Computed values

Ba₃Cs (Fm3̄m, no. 225) was studied in r2SCAN, where its bulk elastic modulus equals 6 GPa.

Within rigid-ion Morse (force field), manganese metastannate (MnSnO₃) (R3c, no. 161) (remark: not the ground state) is found to have a bulk elastic modulus of 166 GPa. Experimentally, MnSnO3 (perovskite, Pnma) has a bulk modulus of 196 GPa (high-pressure phase, extrapolated to zero pressure, diamond-anvil powder XRD).

Sr₃BaS₄ (Pm3̄m, no. 221) was studied in PBE, where its bulk elastic modulus equals 46 GPa.

Within PBE, B2 ZnLa is found to have a bulk elastic modulus of 47 GPa.